Compound	Functional	Remark	Shortest Nb–Si bond length between adsorbate and surface [Å]	Shortest Nb(adsorbate)–Nb(surface) bond length [Å]	Shortest I–Nb bond length between adsorbate and surface [Å]	r$_{max}$(Nb–I), adsorbate-internal bonds [Å]
NbI$_{2}$ adsorbate on NbSi$_{2}$(10$\bar{1}$2), Si-terminated	rev-vdW-DF2	the surface itself rearranges	2.50	2.82	2.96	2.86